Calculated properties

When monoclinic AlInB₂PAs₃ (space group No. 8) is calculated with r²SCAN (remark: doubtful: the cell and its end members may not have kept one structure), the energy of mixing from In2B2PAs3 and Al2B2PAs3 in the Cm structure is -4.207 meV/atom.